DFT results

Within HSE12, Ba2SrMgSe2S2 (space group Pm) (1 + 1 superlattice) is found to have a calculated band gap of 3.07 eV.
Within rev-vdW-DF2, HfZrTi2Se2Te6 (space group Pm) (1 + 1 superlattice) is found to have a density of states within about 0.4 eV of the Fermi level of 0.441 states/eV per atom.
V2Ru3Ir3 (space group R-3m) (2 + 2 superlattice) was studied in hybrid DFT (HSE06), where its volume equals 13.4 Å³/atom.
TaNbB3 (space group Amm2) (1 + 1 superlattice) was studied in DFT (r2SCAN), where its volume equals 10.0 Å³/atom.